Computed values

crystal  space group  case  method  remark  result
α-cristobalite SiO2(101) with 4.9 single silanols per nm²  -  C atom (in C4H11N2, which has no bond to the surface; bonded to 2 N and C) of reacted N,N'-dimethylacetamidine (turned into C4H11N2 (with H from the slab, with no bond to the surface)), coverage 0.61 per nm²  HSE06 ΔSCF on r2SCAN+rVV10 geometries  its lab check passed, but had no case like this; other products may be lower; less sure, as electrons probably drifted into a level that the hole pulls down  core-level C 1s binding energy (from the vacuum level of the adsorbate-free surface, calibrated to one measured line) 294.07 eV
gaseous Rh(OH)  -  name: hydroxorhodium  ωB97M-V//ωB97X-D3(BJ)  not checked against measurements  vertical ionization energy 8.46 eV
Bi adatom on freestanding monolayer 1T-ZrS₂  -  -  rev-vdW-DF2  such values missed their lab check  transition level above valence band (+2/+1) 0.63 eV; transition level below conduction band (+2/+1) 0.51 eV; transition level relative to the vacuum level (+2/+1) -5.97 eV; transition level above valence band (+1/0) 0.71 eV; transition level below conduction band (+1/0) 0.43 eV; transition level relative to the vacuum level (+1/0) -5.89 eV
clean surface of amorphous Al₂O₃  -  ligand transfer O* + NbF5 → O-NbF4* + F*, which hands F to a top Al atom (originally bonded to 3 O), 1.11 nm² cell  r2SCAN+rVV10  not checked against measurements; a ligand has nearly transferred in the adsorbed state; one patch of a glass that a learned potential made; other bonds change too  adsorption energy before reaction (negative if bound) -3.14 eV
titanium diboride  P6/mmm  W_Ti  optB86b-vdW on r2SCAN geometries  not checked against measurements; may not be converged with the cell's size  solution energy (against bulk W and bulk Ti) 2.11 eV
HfO₂ with the monoclinic P21/c structure, Sr acceptors on 3.12% of the cation sublattice, O-site vacancies (1.56%) providing charge compensation  -  clamped to the polar phase's (001) plane at -1% biaxial strain, in its own lowest orientation, one quasi-random Hf31SrO63 cell  HSE06 on r2SCAN+rVV10 geometries  not checked against measurements  highest filled level relative to the polar Pca21 film's (aligned at the anions) -0.03 eV; lowest empty level relative to the polar Pca21 film's (aligned at the anions) 0.11 eV
Zr impurity replacing Hf at the 180° DW on (010) in the polar o-phase (Pca2_1) of HfO₂  -  with the tetragonal pattern reversed and the polar layers in register, which is locally Pbca, at +1% biaxial strain across the polar axis, charge 0, defect at (0, 0, 0) of the non-polar parent's cell, one defect per 53 Å² of wall  HSE06 on r2SCAN+rVV10 geometries  not checked against measurements  binding energy to the wall (positive if they attract) 0.000 eV; size of its energy difference between the two domains 0.000 eV
AlCl₂/RhAl(110) with mixed Al/Rh termination  -  -  rev-vdW-DF2  -  shortest bond from adsorbate Al to surface Rh 2.53 Å; shortest bond from adsorbate Al to surface Al 2.82 Å; shortest bond from adsorbate Cl to surface Al 2.60 Å; longest Al-Cl bond length within the adsorbate 2.24 Å
Ta2N  P-31m  Co migration by the vacancy mechanism, on Ta's site, paired with a vacancy of Ta  PBEsol on r2SCAN geometries  not checked against measurements  solute-vacancy binding energy (positive if they attract) 0.47 eV
reaction Ir(MeCp)(cod)* + O* → Ir(cyclo[CCH2CH2CHCHCH2CH2CH])(MeCp)* + OH* on Ir(111)  -  cod: 1,5-cyclooctadiene  rev-vdW-DF2  this method missed its lab check; a lower path, on which other bonds change too, may exist  activation barrier from the separately adsorbed reactants 1.08 eV
third intermediate in the aqueous cleavage of the Si-N bond of Si(NH2)2F-NHSiH3 (a cluster model of silicon nitride) by HF2⁻  -  4 further explicit waters, etchant at 1 mol/L, associative path; at this point: adduct  ωB97M-V/SMD//B3LYP-D4  -  Si-N Wiberg bond order (bond to the leaving group) 0.58; intrinsic atomic orbital charge on the central Si 1.85 e; intrinsic atomic orbital charge on the leaving N -1.17 e
bare Ru(0001)  -  reaction C4H7O* + H2O → butanal + OH* at a full inhibitor layer of butanal (bound by butanal → C4H7O* + ½ H2; 3.8 per nm²), 1.57 nm² cell  RPBE//r2SCAN+rVV10  r2SCAN+rVV10 missed its lab check on layers' densities and losses  transition-state energy (relative to the separated reactants) 1.05 eV; reaction energy (from the separated reactants to the adsorbed products) 0.82 eV; reaction energy (from the separated reactants to the separated products) -0.62 eV; desorption energy of the gaseous product -1.44 eV
gaseous RuMe2  -  name: dimethylruthenium  B2GP-PLYP-D3(BJ)//ωB97X-D3(BJ)  not checked against measurements; a ground state's spin is unsure  adiabatic electron affinity 0.97 eV; anion vertical detachment energy 1.72 eV
Rh_3 on bare Ge(100)-p(2×2) with tilted (buckled) dimers  -  lowest form found, including any reaction with the surface  r2SCAN+rVV10  may include a change of the surface itself; an atom lies within the surface; it reacts with the surface, and a lower structure may well be missing  shortest Rh-Rh distance within the cluster 2.74 Å; shortest distance to a surface Ge atom 2.25 Å; net Bader charge on the cluster -1.53 e; net Hirshfeld spin moment on the cluster 0.0 μB; adhesion energy against the free cluster frozen in this shape (positive if bound) 13.20 eV
atomic Al adsorbed on Al-terminated RuAl(100)  -  -  rev-vdW-DF2  this method missed its lab check  formation energy (against Al(s)) 0.77 eV
loss of I⁻ from ReI₄ on gas-phase electron attachment to leave neutral ReI₃  -  -  B2GP-PLYP-D3(BJ)//ωB97X-D3(BJ)  not checked against measurements  thermochemical threshold energy at 0 K -0.37 eV
interstitial H near the interface of amorphous HfO2 on monolayer MoS2  -  0.3 Å into the monolayer MoS2 from interface 1, bonded to 1 O at charge +1, bonded to 1 Hf at charge -1  TASK  one site in one model; shallow levels aren't counted  stable charge across the gap of monolayer MoS2 1 e
BF₃/a-InGaZnO₄, clean amorphous surface  -  coverage 0.86 per nm², intact  rev-vdW-DF2//r2SCAN+rVV10  not checked against measurements; one small patch, and a learned potential made the glass  adsorption energy (negative if bound) -1.55 eV
gaseous CHF2CN  -  name: difluoroacetonitrile  ωB97M-V//ωB97X-D3(BJ)  not checked against measurements; the ion is at best metastable  anion vertical detachment energy (the anion is much stretched) 2.56 eV
an isolated pair of neutral N atoms  -  lowest electronic state found, relative to the separate atoms  scalar-relativistic CCSD(T)  not checked against measurements; less sure, as one determinant describes the pair poorly  interaction energy (0.3 Å apart) 519.5 eV
gas-phase dissociative ionization e⁻ + SiH(OMe)3 → Si(OMe)3⁺ + H + 2 e⁻  -  -  r2SCAN-D4//ωB97X-D3(BJ)  not checked against measurements  thermochemical threshold energy at 0 K 10.11 eV
reaction Ti(CH3CH(CH2)CH3)Cl3* → Ti(CH3C(CH2)CH3)Cl3* + H* on Al-terminated γ-TiAl(110)  -  -  harmonic transition-state theory on RPBE//rev-vdW-DF2  further bonds break past the saddle  log10 of the forward rate constant in s⁻¹ (200 °C) 6.0; log10 of the forward rate constant in s⁻¹ (300 °C) 7.3; log10 of the forward rate constant in s⁻¹ (400 °C) 8.2; log10 of the backward rate constant in s⁻¹ (300 °C, per site at unit coverages) 10.6
gaseous AlF2(C2H5)  -  -  rev-vdW-DF2//r2SCAN+rVV10  only r2SCAN+rVV10 has a lab check's verdict  dimerisation energy (per dimer, negative if bound) -1.84 eV
clean (110) surface of tungsten  -  reaction HfCp(NMe2)3 → Hf(C5H5)(NMe2)2* + NMe2* (HfCp(NMe2)3 = (cyclopentadienyl)tris(dimethylamido)hafnium) at a full inhibitor layer of 1,3-dimethylimidazol-2-ylidene (bound by IMe → C5H7N2* + ½ H2; 3.4 per nm²), 1.48 nm² cell  optB88-vdW//r2SCAN+rVV10  not checked against measurements; from a constrained structure, not a true saddle; the inhibitors move aside, over an unknown barrier  transition-state energy (relative to the separated reactants) 4.79 eV; activation barrier (from the adsorbed state) 5.80 eV; shift of the transition-state energy by the inhibitor (inhibited less uninhibited surface, each at its best site) 7.03 eV
pristine molybdenum (110) substrate  -  O atom (in C4O4W; bonded to C) of the adsorbed product of the step W(CO)5* → W(CO)4* + CO* (earlier: W(CO)6 dissociates at its bond to CO), coverage 0.89 per nm²  r2SCAN on r2SCAN+rVV10 geometries  the product may have lower forms  Bader charge of O (ground state) -1.11 e
gaseous IrOBr3⁺  -  doublet, cation of: tribromooxoiridium  ωB97X-D3(BJ)  -  zero-point energy 0.152 eV; lowest harmonic wavenumber 16 cm-1; highest harmonic wavenumber 1023 cm-1
amorphous In-Ga-Zn oxide (In:Ga:Zn = 1:3:6)  -  O atom (bonded to 1 In, 1 Ga and 2 Zn; 3.53 Å from the defect) at interstitial H (charge -1; as H on metal; nearest metals Zn at 1.6 Å, Zn at 1.7 Å, Ga at 2.3 Å, Zn at 2.8 Å and In at 3.1 Å)  r2SCAN  such values missed their lab check; a learned potential made the glass; usually not the lowest form at this charge; the sign means little, as η is near 1  quadrupole coupling C_Q of ¹⁷O 2.78 MHz; field-gradient asymmetry η 0.91
RuTi  Pm3̄m  Co_Ru, rich limits set by the pure elements or spontaneous vacancies, ignoring other compounds  PBEsol on r2SCAN geometries  not checked against measurements  solution energy (Ru-rich, Co from bulk Co) 0.87 eV; solution energy (Ti-rich, Co from bulk Co) -0.64 eV
gas-phase dissociation ZnH(NEt2) → Zn(NEt2) + H  -  -  r2SCAN-D4//ωB97X-D3(BJ)  not checked against measurements  bond dissociation energy at 0 K 3.44 eV
the reaction MoO2Cl2* + SiCl3* → MoO2Cl* + SiCl4* on Si-terminated hexagonal MoSi2(10-11)  -  -  rev-vdW-DF2  this method missed its lab check; the surface itself rearranges; close to its periodic image, so may depend on the cell's size; only an estimate, as no saddle converged; further bonds break past the saddle  activation barrier from the separately adsorbed reactants 0.83 eV
gas-phase dissociation IrCp(CO)(PH3)⁺ → IrCp(CO)⁺ + PH3  -  -  ωB97M-V//ωB97X-D3(BJ)  not checked against measurements  dissociation energy at 0 K 2.66 eV
amorphous Ga-Zn oxide (Ga:Zn = 1:1)  -  O vacancy holding one H (charge 0; as H on metal; the missing O was bonded to 1 Ga and 3 Zn; nearest metals Ga at 1.9 Å, Zn at 2.4 Å, Zn at 2.6 Å, Ga at 2.8 Å and Zn at 2.9 Å)  HSE06 on r2SCAN geometries  not checked against measurements; a learned potential made the glass; this form is never the stable one in HSE06  standard deviation of the whole ESR pattern from In, Ga and H hyperfine splittings 2.4 mT; standard deviation of the whole ESR pattern from In, Ga and H hyperfine splittings (without the nucleus that adds most) 1.0 mT; participation ratio of the spin (as a share of a cell of about 160 atoms) 0.045